| crystal | symmetry | case | theory | remark | result |
|---|---|---|---|---|---|
| Ba2MgBiSb | No. 36 | substitutional C impurity at the Sb site | r2SCAN+rVV10 with HSE06 band edges | - | zero-phonon line for hole capture in charge state -1 0.68 eV; lattice reorganization energy λ (h⁺ capture, initial q = -1) 0.26 eV; mean phonon energy ħω for hole capture at q = -1 23 meV; S (Huang–Rhys, lower bound) for h⁺ capture at q = -1 11.2; classical barrier for nonradiative hole capture in charge state -1 0.17 eV; peak emission energy E_em for hole capture at charge -1 (if radiative) 0.42 eV |
| BiSbSe3 (001) surface | No. 62 | top layer Se, then Sb, from the bulk band edges | hybrid DFT (HSE06) | - | electron affinity (EA) 4.34 eV |
| copper sesquioxide (0001) surface | No. 167 | top layer Cu, then 3 O | DFT (r2SCAN) | - | specific surface energy 1.18 J m-2 |
| B1 chromium(III) nitride (111) surface | - | top layer half a layer of Cr, then N | DFT (r2SCAN) | - | mean in-plane tensile surface stress 0.1 N/m |
| monoclinic hafnium dioxide | No. 14 | defect pair of a substitutional C impurity at the O site and a substitutional N impurity at the O site | hybrid DFT (HSE06) | C_O–N_O(+7) may not be converged; the host may rearrange around C_O–N_O(+5); a level of C_O–N_O may be missing | (7+/5+) thermodynamic transition level above the valence band edge 0.23 eV; (7+/5+) thermodynamic transition level below the conduction band edge 5.46 eV |
| PbTi3O7 | P21/m | Pb vacancy, in the growth that favours it most | r2SCAN with HSE06 band edges | - | formation energy E_f of the defect with charge +3 for a Fermi level at the top of the valence band 1.89 eV; formation energy E_f of the defect with charge +2 for a Fermi level at the top of the valence band 1.91 eV; formation energy E_f of the defect with charge -2 for a Fermi level at the top of the valence band 4.17 eV |
| AgGaSeS (110) surface | No. 9 | top layer Se, then Ga, from the bulk band edges | DFT (r2SCAN) | - | IP 5.79 eV |
| baddeleyite (zirconium oxide) | - | defect pair of a substitutional F impurity at the O site and a substitutional N impurity at the O site | hybrid DFT (HSE06) | F_O–N_O(+6) may not be converged; shallow levels aren't counted | upper limit of the stable charge-state range 6 e |
| zinc-blende Ge0.5Si0.5 | - | substitutional Zn impurity at the Ge site, optimal growth conditions for forming the defect | r2SCAN with HSE06 band edges | further charges may be stable | formation energy E_f of the defect with charge 0 for a Fermi level at the top of the valence band 1.94 eV; formation energy E_f of the defect with charge -1 for a Fermi level at the top of the valence band 2.15 eV; formation energy E_f of the defect with charge -2 for a Fermi level at the top of the valence band 2.61 eV |
| ordered Zr0.75Ti0.25O2 | No. 121 | substitutional F impurity at the O site, Wyckoff position 8i (0.21, 0.21, 0.16) | r2SCAN with HSE06 band edges | further charges may be stable | no. of unpaired e⁻ (charge +1) 0.00; no. of unpaired e⁻ (charge 0) 1 |
| Zn3In2Se6 | R3 | Se on Zn's site | r2SCAN+rVV10 with HSE06 band edges | further charges may be stable | (2+/+) thermodynamic transition level above the valence band edge 0.10 eV; (2+/+) thermodynamic transition level below the conduction band edge 1.78 eV; (+/0) thermodynamic transition level above the valence band edge 0.45 eV; (+/0) thermodynamic transition level below the conduction band edge 1.44 eV; (0/2-) thermodynamic transition level above the valence band edge 1.55 eV; (0/2-) thermodynamic transition level below the conduction band edge 0.34 eV |
| cubic scandium(III) oxide | No. 206 | defect pair of a substitutional Si impurity at the Sc site and an O vacancy | DFT (r2SCAN) | - | binding energy of the complex for Si(Sc)^{+} + V(O)^{2+} → (Si(Sc)-V(O))^{3+} (positive if bound) 0.65 eV; binding energy of the complex for Si(Sc)^{+} + V(O)^{+} → (Si(Sc)-V(O))^{2+} (positive if bound) 0.40 eV; binding energy of the complex for Si(Sc)^{+} + V(O)^{0} → (Si(Sc)-V(O))^{+} (positive if bound) 0.51 eV; binding energy of the complex for Si(Sc)^{-} + V(O)^{0} → (Si(Sc)-V(O))^{-} (positive if bound) 1.24 eV |